Simulation summary

With B3LYP-D4/C-PCM with no outer waters, we obtain for [Ir(OH)(H2O)5]2+ in water (singlet state, octahedral geometry) an iridium–hydroxide bond length of 1.996 Å, a min. Ir–water bond length of 2.063 Å and a longest Ir–water bond distance of 2.134 Å.